First-principles data

w-aluminium nitride, Mn replacing Al, charge -1, spin 5/2, about C3v symmetry, nucleus: Al with 4 N at 1.85 to 1.90 Å, 3.09 Å from the atom with the most spin, mean of 3 alike
functional: PBEsol on HSE06 geometries
remark: the isotropic part lacks core polarization
isotropic component of the aluminum-27 hyperfine interaction: 3.31 MHz
²⁷Al anisotropic hyperfine constant b (A∥ = a + 2b): 0.64 MHz